DFT results

| compound | symmetry | functional | result |
|---|---|---|---|
| tetragonal silver zinc indium telluride AgZn₂InTe₄ | I-42m, #121 | r2SCAN+rVV10 | static dielectric constant κ 11.2 |
| tetragonal Re₂Al intermetallic | I4/mmm, #139 | DFT-r2SCAN | formation energy from the elements -0.31 eV atom⁻¹ |
| Pt3HgGa2 | P6/mmm | DFT-r2SCAN | density ρ 14.01 g/cm³; atomization energy per atom 4.37 eV atom⁻¹; DOS at the Fermi level 0.289 per eV per atom |
| tetragonal Ba₂InO₃Cl | P4/nmm, #129 | r2SCAN+rVV10 | atomic volume 19.0 Å^3/atom |